Calculated properties

Q: What does PBE+D3(BJ) give for an atomically thin sheet of NiSe in P4/nmm (3-layer)?
A: The mean nearest-neighbor separation is 2.354 angstrom, the thickness between the outermost atoms is 13.36 angstrom and the average interlayer spacing is 5.163 angstrom.

Q: What does HSE06@PBE give for a (11-20)-oriented MgBe3O4 surface in P3m1 (5.7 Å thick layer)?
A: The electron affinity (EA) is 1.82 eV.

Q: What does r2SCAN give for an atomically thin sheet of 4H(b)-TaSe2 (1 ML) (remark: doubtful: it includes the strain energy of another functional's geometry)?
A: The enthalpy of formation is -0.87 eV per atom.

Q: What does PET-OMAD-S (machine-learned potential) give for a (11-20)-oriented CuPt-ordered InGaSb2 surface (6.8 Å thick layer)?
A: The surface energy σ is 0.45 J/m².

Q: What does rev-vdW-DF2 give for a bismuth atom occupying a tellurium lattice site (site 1 of 5) in WMo3Se3Te5 in P3m1 (on 1 of 15 sublattice sites)?
A: The lattice parameter a is 3.433 angstrom, the cell length c is 27.58 angstrom, the average distance from the dopant site to its 3 nearest neighbors is 2.901 angstrom and the lattice volume change on a per-atom basis is 0.005 %.

Task: estimate the r2SCAN result for a (0001)-oriented ScInO3 surface in R-3 (14.3 Å thick layer).
Answer: ionisation energy 6.36 eV

Task: estimate the PBEsol result for Fe substituting for Cu in Al2Cu in P-3m1 (1 in 9).
Answer: energy of substitution 0.15 eV

Task: estimate the RPBE result for the (100) surface of IrPdSi2 in Pmn21 (8.7 Å film).
Answer: computed band gap 0.00 eV

Task: estimate the HSE06 result for ScInAlGaN4 in Pm (remark: doubtful: it includes the strain energy of another functional's geometry).
Answer: E_mix (ref. ScInGa2N4 and ScInAl2N4, both Pm) -0.836 meV/atom

Task: estimate the PBE result for a (001)-oriented rock salt CdO surface (7.2 Å thick layer).
Answer: mean nearest-neighbor separation 2.378 angstrom, slab thickness between the outermost nuclei 4.771 angstrom and minimum nearest-neighbour distance 2.371 angstrom

Task: estimate the PBEsol result for MgCdIn3AlO8 in R3m.
Answer: computed band gap 1.60 eV

Q: What does r2SCAN give for HfTiSn2S8 in C2/m (remark: doubtful)?
A: The reciprocal of the direction-averaged inverse hole effective mass is 0.397 m_e.